First-principles data

compound; space group; functional; remark; mixing energy relative to Sn2Si4C5Ge and Pb2Si4C5Ge in the Cm structure [meV/atom]
SnPbSi4C5Ge; Cm; LAK; doubtful: it includes the strain energy of another functional's geometry; 4.942